Within HSEsol, Sn incorporated on the Ge sublattice in yttrium germanide Y5Ge3 (P63/mcm) (sublattice concentration 1/12) is found to have a N(E) within ~0.4 eV of E_F of 0.418 states/eV per atom. In incorporated on the Sn sublattice (6-fold site) in YV6Sn6 intermetallic (P6/mmm) (16.7% In doping) was studied in hybrid DFT (HSE06), where its N(E) within ~0.4 eV of E_F equals 0.424 states/eV per atom. Ti5Si3 (P63/mcm) was studied in r2SCAN+rVV10, where its N(E) within ~0.4 eV of E_F equals 0.635 states/eV per atom. Mg substituting for Zn in CaZn2GaAl (I-4m2) (1 in 10) was studied in BEEF-vdW, where its N(E) within ~0.4 eV of E_F equals 0.353 states/eV per atom.